DFT results

a-InZnO (In:Zn = 5:1), O atom (bonded to 4 In; 3.52 Å from the defect) at interstitial H (charge -1; as a hydroxyl; nearest metals Zn at 2.4 Å, In at 2.6 Å, In at 2.6 Å, In at 2.7 Å and In at 2.9 Å) by HSE06 on r²SCAN geometries (remark: such values missed their lab check; a learned potential made the glass; metals trap two of the electrons, and in HSE06 such forms are almost never as stable as charge +1; includes a lasting rearrangement of the glass) => NQCC C_Q for ¹⁷O 3.37 MHz
a-InGaO (In:Ga = 1:5), O atom (bonded to 1 In and 2 Ga at 1.84 to 2.09 Å), quenched structure 6, no defects by r2SCAN (remark: such values missed their lab check; a learned potential made the glass) => NQCC C_Q for ¹⁷O 5.84 MHz, EFG asymmetry parameter η 0.42
am-Ga2O3, O atom (bonded to 3 Ga; 3.89 Å from the defect) at an O vacancy (charge +2; the missing O was bonded to 3 Ga; nearest metals Ga at 1.9 Å, Ga at 2.4 Å, Ga at 2.7 Å, Ga at 3.0 Å and Ga at 3.2 Å) by r2SCAN (remark: such values missed their lab check; a learned potential made the glass) => NQCC C_Q for ¹⁷O 6.10 MHz, EFG asymmetry parameter η 0.30
a-GaZnO (Ga:Zn = 2:1), O atom (bonded to 2 Ga and 1 Zn; 3.09 Å from the defect) at interstitial H (charge -1; as a hydroxyl; nearest metals Ga at 2.5 Å, Zn at 2.5 Å, Zn at 2.5 Å, Ga at 3.0 Å and Ga at 3.0 Å) by r2SCAN (remark: such values missed their lab check; a learned potential made the glass; metals trap two of the electrons; includes a lasting rearrangement of the glass) => NQCC C_Q for ¹⁷O 5.15 MHz, EFG asymmetry parameter η 0.74
amorphous In2O3, O atom (bonded to 4 In; 2.71 Å from the defect) at interstitial H (charge -1; as H on metal; nearest metals In at 1.9 Å, In at 2.0 Å, In at 2.8 Å, In at 3.3 Å and In at 3.6 Å) by r2SCAN (remark: such values missed their lab check; a learned potential made the glass; usually not the lowest form at this charge; the sign means little, as η is near 1) => NQCC C_Q for ¹⁷O 2.75 MHz, EFG asymmetry parameter η 0.99
amorphous In-Ga-Zn-O (In:Ga:Zn = 3:2:1), O atom (bonded to 1 In, 1 Ga and 2 Zn at 1.90 to 2.18 Å), quenched structure 7, no defects by HSE06 on r²SCAN geometries (remark: such values missed their lab check; a learned potential made the glass) => NQCC C_Q for ¹⁷O 1.71 MHz
a-InGaO (In:Ga = 1:2), O atom (bonded to 3 Ga at 1.87 to 1.93 Å), quenched structure 3, no defects by r2SCAN (remark: such values missed their lab check; a learned potential made the glass) => NQCC C_Q for ¹⁷O 5.64 MHz, EFG asymmetry parameter η 0.42
amorphous In-Zn oxide (In:Zn = 2:1), O atom (bonded to 3 In and 1 Zn; 3.12 Å from the defect) at an O vacancy holding one H (charge +1; as H on metal; the missing O was bonded to 3 In and 1 Zn; nearest metals In at 2.1 Å, In at 2.2 Å, In at 2.5 Å, Zn at 2.7 Å and In at 3.6 Å) by LAK on r²SCAN geometries (remark: such values missed their lab check; a learned potential made the glass; includes a lasting rearrangement of the glass) => NQCC C_Q for ¹⁷O -1.30 MHz
amorphous In-Ga-Zn-O (In:Ga:Zn = 3:1:1), O atom (bonded to 1 In and 3 Zn; 3.70 Å from the defect) at interstitial H (charge +1; as a hydroxyl; nearest metals Zn at 2.4 Å, Zn at 2.4 Å, In at 2.7 Å, In at 2.9 Å and Ga at 3.0 Å) by LAK on r²SCAN geometries (remark: such values missed their lab check; a learned potential made the glass) => NQCC C_Q for ¹⁷O -1.41 MHz
amorphous In-Ga-Zn-O (In:Ga:Zn = 1:3:6), O atom (bonded to 1 In, 1 Ga and 1 Zn; 3.58 Å from the defect) at an O vacancy holding one H (charge -1; as H on metal; the missing O was bonded to 1 In, 1 Ga and 2 Zn; nearest metals Zn at 1.6 Å, Zn at 1.8 Å, Ga at 2.2 Å, In at 2.3 Å and Zn at 2.6 Å) by HSE06 on r²SCAN geometries (remark: such values missed their lab check; a learned potential made the glass; it may ionize in a larger cell; metals trap two of the electrons, and in HSE06 such forms are almost never as stable as charge +1) => NQCC C_Q for ¹⁷O 2.98 MHz
a-GaZnO (Ga:Zn = 1:1), O atom (bonded to 1 Ga and 3 Zn; 3.30 Å from the defect) at an O vacancy (charge 0; the missing O was bonded to 1 Ga and 2 Zn; nearest metals Ga at 1.5 Å, Zn at 1.8 Å, Zn at 2.1 Å, Ga at 2.8 Å and Ga at 3.3 Å) by LAK on r²SCAN geometries (remark: such values missed their lab check; a learned potential made the glass; the sign means little, as η is near 1) => NQCC C_Q for ¹⁷O 1.85 MHz
amorphous In-Ga-Zn-O (In:Ga:Zn = 2:1:3), O atom (bonded to 1 Ga and 3 Zn; 2.23 Å from the defect) at an O vacancy (charge +2; the missing O was bonded to 1 In and 3 Zn; nearest metals Zn at 1.9 Å, Zn at 2.1 Å, In at 2.5 Å, Zn at 2.6 Å and Zn at 3.1 Å) by LAK on r²SCAN geometries (remark: such values missed their lab check; a learned potential made the glass) => NQCC C_Q for ¹⁷O -2.36 MHz
a-InGaO (In:Ga = 2:1), O atom (bonded to 3 In and 1 Ga; 2.56 Å from the defect) at an O vacancy holding one H (charge +1; as H on metal; the missing O was bonded to 4 In; nearest metals In at 2.2 Å, In at 2.2 Å, In at 2.5 Å, In at 2.6 Å and Ga at 3.6 Å) by HSE06 on r²SCAN geometries (remark: such values missed their lab check; a learned potential made the glass; the sign means little, as η is near 1) => NQCC C_Q for ¹⁷O 2.01 MHz
amorphous In-Ga-Zn-O (In:Ga:Zn = 2:1:2), O atom (bonded to 1 In, 1 Ga and 2 Zn; 3.61 Å from the defect) at an O vacancy (charge 0; the missing O was bonded to 2 In and 1 Ga; nearest metals In at 1.5 Å, In at 2.0 Å, Ga at 2.1 Å, Ga at 3.2 Å and Zn at 3.4 Å) by LAK on r²SCAN geometries (remark: such values missed their lab check; a learned potential made the glass; the sign means little, as η is near 1) => NQCC C_Q for ¹⁷O -1.95 MHz
a-GaZnO (Ga:Zn = 5:1), O atom (neighbours Ga at 1.83 Å (which has 4 O), Ga at 1.92 Å (4 O), Zn at 1.98 Å (4 O); 2.48 Å from the defect) at an O vacancy holding one H (charge +1; as H on metal; the missing O was bonded to 3 Ga; nearest metals Ga at 1.8 Å, Ga at 2.3 Å, Ga at 3.1 Å, Zn at 3.1 Å and Ga at 3.5 Å) by LAK on r²SCAN geometries (remark: such values missed their lab check; a learned potential made the glass) => NQCC C_Q for ¹⁷O 5.82 MHz, EFG asymmetry parameter η 0.57
a-InZnO (In:Zn = 1:2), O atom (bonded to 1 In and 3 Zn; 3.62 Å from the defect) at an O vacancy holding one H (charge -1; as H on metal; the missing O was bonded to 4 Zn; nearest metals Zn at 1.6 Å, Zn at 1.6 Å, Zn at 1.8 Å, Zn at 2.1 Å and Zn at 3.3 Å) by LAK on r²SCAN geometries (remark: such values missed their lab check; a learned potential made the glass; it may ionize in a larger cell; metals trap two of the electrons, and in HSE06 such forms are almost never as stable as charge +1) => NQCC C_Q for ¹⁷O 2.74 MHz
a-InZnO (In:Zn = 1:1), O atom (bonded to 1 In and 3 Zn; 2.46 Å from the defect) at an O vacancy holding two H (charge 0; as two H on metals; the missing O was bonded to 3 In and 1 Zn; nearest metals Zn at 1.9 Å, In at 2.1 Å, In at 2.2 Å, In at 2.8 Å and In at 3.0 Å) by LAK on r²SCAN geometries (remark: such values missed their lab check; a learned potential made the glass) => NQCC C_Q for ¹⁷O 2.17 MHz
amorphous In-Ga-Zn-O (In:Ga:Zn = 5:1:6), O atom (bonded to 2 In and 2 Zn; 3.21 Å from the defect) at interstitial H (charge +1; as a hydroxyl; nearest metals Zn at 2.5 Å, Zn at 2.5 Å, Zn at 2.5 Å, Zn at 2.6 Å and Zn at 2.8 Å) by HSE06 on r²SCAN geometries (remark: such values missed their lab check; a learned potential made the glass; includes a lasting rearrangement of the glass; the sign means little, as η is near 1) => NQCC C_Q for ¹⁷O -1.48 MHz
a-GaZnO (Ga:Zn = 1:5), O atom (bonded to 4 Zn; 3.16 Å from the defect) at an O vacancy holding one H (charge +1; as H on metal; the missing O was bonded to 5 Zn; nearest metals Zn at 2.1 Å, Zn at 2.1 Å, Zn at 2.4 Å, Zn at 2.4 Å and Zn at 2.8 Å) by LAK on r²SCAN geometries (remark: such values missed their lab check; a learned potential made the glass) => NQCC C_Q for ¹⁷O -1.45 MHz
amorphous In-Zn oxide (In:Zn = 1:5), O atom (of a hydroxyl; neighbours Zn at 1.98 Å (which has 4 O), Zn at 2.01 Å (5 O), Zn at 2.14 Å (5 O); H at 0.968 Å; 0.97 Å from the defect) at interstitial H (charge -1; as a hydroxyl; nearest metals Zn at 2.2 Å, Zn at 2.3 Å, Zn at 2.4 Å, Zn at 2.4 Å and Zn at 2.5 Å) by r2SCAN (remark: such values missed their lab check; a learned potential made the glass; metals trap two of the electrons, and in HSE06 such forms are almost never as stable as charge +1; includes a lasting rearrangement of the glass) => NQCC C_Q for ¹⁷O -6.11 MHz, EFG asymmetry parameter η 0.05
amorphous In-Ga-Zn-O (In:Ga:Zn = 1:1:2), O atom (bonded to 2 In and 2 Zn; 3.69 Å from the defect) at interstitial H (charge -1; as H on metal; nearest metals Ga at 1.7 Å, Zn at 1.8 Å, Zn at 2.3 Å, Ga at 2.4 Å and Ga at 3.5 Å) by LAK on r²SCAN geometries (remark: such values missed their lab check; a learned potential made the glass; usually not the lowest form at this charge) => NQCC C_Q for ¹⁷O 1.78 MHz
amorphous In-Zn oxide (In:Zn = 1:3), O atom (bonded to 1 In and 3 Zn; 3.58 Å from the defect) at an O vacancy holding two H (charge 0; as two H on metals; the missing O was bonded to 3 In and 1 Zn; nearest metals In at 1.7 Å, Zn at 2.3 Å, In at 2.4 Å, In at 2.7 Å and In at 3.6 Å) by HSE06 on r²SCAN geometries (remark: such values missed their lab check; a learned potential made the glass) => NQCC C_Q for ¹⁷O 4.14 MHz
amorphous In-Ga-Zn-O (In:Ga:Zn = 1:4:1), O atom (bonded to 3 Ga; to 1 In and 2 Ga without the defect; 2.40 Å from the defect) at an O vacancy holding two H (charge 0; as two H on metals; the missing O was bonded to 1 In, 1 Ga and 1 Zn; nearest metals Ga at 1.7 Å, Zn at 2.1 Å, In at 2.3 Å, Ga at 3.3 Å and Ga at 3.7 Å) by HSE06 on r²SCAN geometries (remark: such values missed their lab check; a learned potential made the glass) => NQCC C_Q for ¹⁷O 7.18 MHz
amorphous In-Ga-Zn-O (In:Ga:Zn = 1:3:2), O atom (bonded to 1 In, 1 Ga and 1 Zn; 3.41 Å from the defect) at an O vacancy holding two H (charge +2; as one H on metal and a hydroxyl; the missing O was bonded to 2 Ga and 2 Zn; nearest metals Zn at 1.5 Å, Ga at 1.9 Å, Zn at 2.2 Å, Ga at 2.3 Å and Ga at 3.3 Å) by HSE06 on r²SCAN geometries (remark: such values missed their lab check; a learned potential made the glass) => NQCC C_Q for ¹⁷O 6.89 MHz
amorphous In-Ga oxide (In:Ga = 1:1), O atom (bonded to 3 Ga at 1.89 to 1.98 Å), defect-free, quenched sample 7 by HSE06 on r²SCAN geometries (remark: such values missed their lab check; a learned potential made the glass) => NQCC C_Q for ¹⁷O 6.25 MHz
amorphous In-Ga-Zn-O (In:Ga:Zn = 4:1:1), O atom (bonded to 2 In and 1 Ga; 2.95 Å from the defect) at interstitial H (charge -1; as H on metal; nearest metals Zn at 1.8 Å, In at 1.8 Å, Zn at 3.2 Å, Ga at 3.4 Å and Ga at 3.7 Å) by HSE06 on r²SCAN geometries (remark: such values missed their lab check; a learned potential made the glass; usually not the lowest form at this charge; includes a lasting rearrangement of the glass; the sign means little, as η is near 1) => NQCC C_Q for ¹⁷O 3.50 MHz
amorphous In-Ga-Zn-O (In:Ga:Zn = 1:2:1), O atom (bonded to 2 Ga; to 2 Ga and 1 Zn without the defect; 2.73 Å from the defect) at an O vacancy (charge +2; the missing O was bonded to 1 In, 1 Ga and 1 Zn; nearest metals In at 2.1 Å, Zn at 2.3 Å, Ga at 2.6 Å, Ga at 3.7 Å and Ga at 3.9 Å) by LAK on r²SCAN geometries (remark: such values missed their lab check; a learned potential made the glass) => NQCC C_Q for ¹⁷O -6.38 MHz
melt-quenched amorphous InGaZnO4 (quench rate 3 K/ps), O atom (bonded to 1 In and 2 Ga; 3.44 Å from the defect) at interstitial H (charge -1; as a hydroxyl; nearest metals Ga at 2.4 Å, Zn at 2.4 Å, In at 2.5 Å, In at 2.8 Å and Ga at 3.3 Å) by r2SCAN (remark: such values missed their lab check; a learned potential made the glass; it may ionize in a larger cell; metals trap two of the electrons, and in HSE06 such forms are almost never as stable as charge +1; includes a lasting rearrangement of the glass) => NQCC C_Q for ¹⁷O 4.58 MHz, EFG asymmetry parameter η 0.56
amorphous In-Ga-Zn-O (In:Ga:Zn = 2:3:1), O atom (bonded to 2 In and 2 Ga; 3.11 Å from the defect) at an O vacancy (charge +2; the missing O was bonded to 2 In and 2 Zn; nearest metals In at 1.8 Å, Zn at 2.0 Å, Zn at 2.3 Å, In at 3.0 Å and Ga at 3.3 Å) by HSE06 on r²SCAN geometries (remark: such values missed their lab check; a learned potential made the glass) => NQCC C_Q for ¹⁷O 2.67 MHz
a-InGaO (In:Ga = 3:1), O atom (bonded to 3 In and 1 Ga; 3.74 Å from the defect) at interstitial H (charge +1; as a hydroxyl; nearest metals In at 2.6 Å, In at 2.6 Å, In at 2.6 Å, In at 2.8 Å and In at 3.2 Å) by LAK on r²SCAN geometries (remark: such values missed their lab check; a learned potential made the glass; includes a lasting rearrangement of the glass) => NQCC C_Q for ¹⁷O 2.41 MHz